DFT results

Fe4Co3Ni (P4/mmm); PET-OMat-S (machine-learned potential); E$_f$ -0.02 eV/atom
orthorhombic LiGaTaP$_3$ (Ama2); PET-MAD-S 1.6 (machine-learned potential); E$_f$ -0.35 eV/atom
triclinic Mg$_4$Hf$_2$SiGeN$_8$ (P1); SevenNet-l3i5 (machine-learned potential); E$_f$ -1.06 eV/atom
orthorhombic AuGaSSe (Pmm2); PBE+D3(BJ); E$_f$ -0.08 eV/atom